Compound	Space group	Method	Remark	Result
rhombohedral Y₈C₃N	R-3m	r²SCAN+rVV10	-	site magnetic moment (max.) 0.04 Bohr magnetons; magnetic polarization J 0.06 T; abs(P(E_F)) 8 %
cubic ScTi₃Mn₄	Im-3m	r2SCAN	-	site magnetic moment (max.) 3.25 Bohr magnetons; magnetic polarization J 0.69 T; abs(P(E_F)) 65 %
Ru2IrO7	P42/mmc	r²SCAN+rVV10	-	site magnetic moment (max.) 0.82 Bohr magnetons; magnetic polarization J 0.00 T; abs(P(E_F)) 0.00 %
triclinic YRuVO₆	P-1	r2SCAN	-	site magnetic moment (max.) 0.67 Bohr magnetons; magnetic polarization J 0.00 T
monoclinic Fe₃VS₄	Cc	r²SCAN+rVV10	-	site magnetic moment (max.) 3.24 Bohr magnetons; magnetic polarization J 0.00 T
tetragonal Mg₇Mn₅V₄O₁₆	P-4m2	r2SCAN	-	site magnetic moment (max.) 4.08 Bohr magnetons; magnetic polarization J 0.00 T; energy advantage of parallel spin alignment over the best alternative arrangement -182 meV per magnetic atom
trigonal CoPd₂Te₂	P321	r2SCAN	-	site magnetic moment (max.) 1.80 Bohr magnetons; magnetic polarization J 0.00 T; abs(P(E_F)) 0.00 %; energy advantage of parallel spin alignment over the best alternative arrangement -65.9 meV per magnetic atom
trigonal CdFe₂S₄	P-3m1	r2SCAN	-	site magnetic moment (max.) 3.43 Bohr magnetons; magnetic polarization J 0.00 T; energy advantage of parallel spin alignment over the best alternative arrangement -362 meV per magnetic atom
rhombohedral Sr₂NiO₄	R32	r²SCAN+U	-	site magnetic moment (max.) 1.60 Bohr magnetons; magnetic polarization J 0.00 T; abs(P(E_F)) 100 %; energy advantage of parallel spin alignment over the best alternative arrangement 12 meV per magnetic atom
orthorhombic NbCo₃P₂	Pmn2₁	r²SCAN+rVV10	-	site magnetic moment (max.) 1.59 Bohr magnetons; magnetic polarization J 0.45 T; abs(P(E_F)) 89 %; energy advantage of parallel spin alignment over the best alternative arrangement 14 meV per magnetic atom
triclinic CaTiP₂O₆	P1	r²SCAN+U	-	site magnetic moment (max.) 0.62 Bohr magnetons; magnetic polarization J 0.00 T; energy advantage of parallel spin alignment over the best alternative arrangement -4 meV per magnetic atom
Y2PaC2	P-3m1	r2SCAN	-	site magnetic moment (max.) 0.09 Bohr magnetons; magnetic polarization J 0.05 T; abs(P(E_F)) 27 %
monoclinic V₂AsSe₂	C2/m	r²SCAN+rVV10	-	site magnetic moment (max.) 1.83 Bohr magnetons; magnetic polarization J 0.00 T; abs(P(E_F)) 0.00 %; energy advantage of parallel spin alignment over the best alternative arrangement -16.4 meV per magnetic atom
tetragonal Sc₂FeCo	I4/mmm	r2SCAN	the magnetic order is undecided	site magnetic moment (max.) 2.27 Bohr magnetons; magnetic polarization J 0.30 T; abs(P(E_F)) 45 %; energy advantage of parallel spin alignment over the best alternative arrangement 1 meV per magnetic atom
Rh3Si	Pmma	r2SCAN	the magnetic order is undecided	site magnetic moment (max.) 0.77 Bohr magnetons; magnetic polarization J 0.24 T; abs(P(E_F)) 20 %; energy advantage of parallel spin alignment over the best alternative arrangement 0.1 meV per magnetic atom
AgScF6	Fm-3m	r2SCAN	-	site magnetic moment (max.) 1.03 Bohr magnetons; magnetic polarization J 0.00 T; energy advantage of parallel spin alignment over the best alternative arrangement -29 meV per magnetic atom
Ge2IrO6	Pbcn	r2SCAN	-	site magnetic moment (max.) 0.38 Bohr magnetons; magnetic polarization J 0.00 T; energy advantage of parallel spin alignment over the best alternative arrangement -11 meV per magnetic atom
Mn2TeCl2	P63/mmc	r²SCAN+rVV10	-	site magnetic moment (max.) 4.33 Bohr magnetons; magnetic polarization J 0.00 T; energy advantage of parallel spin alignment over the best alternative arrangement -101.6 meV per magnetic atom
Hf2NbO6	P21/c	HSE06	-	site magnetic moment (max.) 0.42 Bohr magnetons; magnetic polarization J 0.00 T; energy advantage of parallel spin alignment over the best alternative arrangement -15 meV per magnetic atom
orthorhombic CaRu₂O₅	Pnma	r2SCAN	-	site magnetic moment (max.) 0.89 Bohr magnetons; magnetic polarization J 0.00 T; energy advantage of parallel spin alignment over the best alternative arrangement -118 meV per magnetic atom
tetragonal Mn₄Ni₇Zn	P4mm	r2SCAN	-	site magnetic moment (max.) 3.63 Bohr magnetons; magnetic polarization J 0.89 T; abs(P(E_F)) 18 %; energy advantage of parallel spin alignment over the best alternative arrangement -41 meV per magnetic atom
Mn4VO10	P42/mnm	r²SCAN+U	-	site magnetic moment (max.) 2.63 Bohr magnetons; magnetic polarization J 0.00 T; energy advantage of parallel spin alignment over the best alternative arrangement -8 meV per magnetic atom
BaHf5Sn3	Cmcm	r2SCAN	-	site magnetic moment (max.) 0.21 Bohr magnetons; magnetic polarization J 0.01 T; abs(P(E_F)) 12 %
tetragonal CaMnTe₂	P4/nmm	r2SCAN	-	site magnetic moment (max.) 4.23 Bohr magnetons; magnetic polarization J 0.00 T; energy advantage of parallel spin alignment over the best alternative arrangement -339.8 meV per magnetic atom